Computed values

Formula	Symmetry	System	Functional	Surface energy [J/m²]	expt.
FeNi2	P2/m	(001) surface, 12.1 Å film	PET-OMat-S (machine-learned potential)	2.20	-
CoZnOS	P3m1	(11-20) surface, 6.9 Å film	DFT (PBEsol)	0.07	-
Ru2NiSi6	Immm	(100) facet, film thickness 7.7 Å	r2SCAN meta-GGA	1.42	-
bct indium	-	(001) facet, film thickness 13.6 Å	DFT (PBEsol)	0.47	In (I4/mmm): mean surface energy = 0.63 J/m² (generally measured just below the melting point)
Co2NiSi6	Immm	(001) facet, film thickness 16.8 Å	DFT-LDA	2.05	-
ZrTi2N3	P-3m1	(10-10) surface, 10.7 Å film	DFT (PBE)	2.48	-
TiPdGe	P-62m	(10-10) surface, 3.8 Å film	PET-OMat-S (machine-learned potential)	1.52	-
Sn4GeSeTe4	R3m	(11-20) surface, 6.6 Å film	DFT (PBE)	0.30	-